First-principles data

- bare Mo(110), ordered monolayer of the phosphonic acid C11H23O3P (R-PO(OH)2 → RPO3H* + ½ H2, R = undec-10-enyl), 4.77 molecules per nm², 1 per cell: optB88-vdW on rev-vdW-DF2 geometries (remark: not checked against measurements; noisy by about 0.05 eV) surface work function prior to functionalisation 4.85 eV
- first-order saddle point on the gas-phase potential energy surface for SiCl3(CH2CH2CH3) + Si(OSiH3)3 → SiCl2(CH2CH2CH3) + SiCl(OSiH3)3, doublet path; second reactant: a molecular model of an E′ centre, which is a threefold Si with an unpaired electron; surface modeled: silica: ωB97X-D3(BJ) length of the Si-Cl bond being cleaved 2.52 Å, bond order (Mayer) of the Si–Cl bond undergoing cleavage 0.45, d(Si–Cl) of the forming bond 2.39 Å, forming-bond Si-Cl Mayer BO 0.56